Computed values

DFT (r2SCAN) gives In4AlP4Sb in R3m (+1% uniaxial strain along [0001], other dimensions held) a mean NN distance of 2.540 Å, a minimum first-shell coordination distance d_min of P of 2.371 Å and a maximum distance from P to its first-shell neighbors of 2.574 Å.

DFT (r2SCAN) gives YIn2AlN4 in C2/m (on the lattice of YSc2AlN4) a mean NN distance of 2.189 Å and a mean bond length between the In site and its 6 nearest neighbours of 2.304 Å.

HSE06+D3 predicts that carbon disulphide in Cmce (-2.4% biaxial strain in the (001) plane, other dimensions held) has a mean NN distance of 1.542 Å, a minimum first-shell coordination distance d_min of C of 1.542 Å and a maximum distance from C to its first-shell neighbors of 1.542 Å.

DFT (PBEsol) gives Y4AuHg in P4/mmm (on the lattice of Y4AuZn) a mean NN distance of 3.085 Å and a mean bond length between the Hg site and its 8 nearest neighbours of 3.141 Å.

DFT (r2SCAN) predicts that yttrium ruthenate in Fd3̄m (-1.5% uniaxial strain along [001], other dimensions held) has a mean NN distance of 2.047 Å, a minimum first-shell coordination distance d_min of Y of 2.189 Å and a maximum distance from Y to its first-shell neighbors of 2.429 Å.

hybrid DFT (HSE06) gives AlCo₂Ta₂As in I4̄2d (on the lattice of Ta2Co2AlSb) a mean NN distance of 2.496 Å and a mean bond length between the As site and its 4 nearest neighbours of 2.479 Å.

DFT (r2SCAN) predicts that delafossite PdCoO2 in R-3m (+1.5% shear strain between [1-100] and [0001]) has a mean NN distance of 1.919 Å, a minimum first-shell coordination distance d_min of Co of 1.891 Å and a maximum distance from Co to its first-shell neighbors of 1.895 Å.

hybrid DFT (HSE06) predicts that Al₄ZnAs₄Te in R3m (on the lattice of ZnAl4As4Se) has a mean NN distance of 2.441 Å and a mean bond length between the Te site and its 4 nearest neighbours of 2.579 Å.